r2SCAN+rVV10 run on film of HfH2(101) on bcc W(110) finished: work of separation = 3.75 J/m², shortest distance across = 1.90 Å, contact potential = -1.16 eV
r2SCAN+rVV10 run on film of Ta2AlC(0001) on Ca2Al2O5(110) (remark: this method failed a lab check: work of separation) finished: work of separation = 1.47 J/m²
r2SCAN+rVV10 run on Pm-3m PbTiO3(110) on Ia-3 Gd2O3(110) finished: work of separation = 1.91 J/m², shortest distance across = 2.22 Å, interface dipole = 1.25 eV
r2SCAN+rVV10 run on film of YN(100) on WSe2(0001) finished: work of separation = 0.520 J/m², shortest distance across = 3.22 Å, interface dipole = -0.766 eV
r2SCAN+rVV10 run on film of Ag(111) on Tb2O2Te(103) (remark: this method failed a lab check: work of separation) finished: work of separation = 1.02 J/m²
r2SCAN+rVV10 run on Cmcm SnSe(010) on I4/mmm Ca4As2O(001) finished: work of separation = 0.666 J/m², shortest distance across = 2.92 Å, interface dipole = 0.836 eV
r2SCAN+rVV10 run on C2/c ZnSiO3(100) on P312 SrGeTeO6(0001) finished: work of separation = 1.90 J/m², shortest distance across = 1.99 Å, interface dipole = 3.31 eV
r2SCAN+rVV10 run on Fm-3m KCl(100) on Pa-3 RuTe2(100) finished: work of separation = 0.248 J/m², shortest distance across = 3.50 Å, interface dipole = -0.467 eV